When Nb dissolved in trigonal W2C (ditungsten carbide) (P-31m, trigonal) (chemical-potential range limited by precipitation of the pure elements or by vacancies forming spontaneously, without other compounds as competing phases) is calculated with PBEsol on r²SCAN geometries (remark: the same calculation in r2SCAN missed its lab check), the equilibrium activation energy of diffusion by W vacancies, from its most stable site (W-rich) is 4.98 eV and the equilibrium activation energy of diffusion by W vacancies, from its most stable site (C-rich) is 4.88 eV.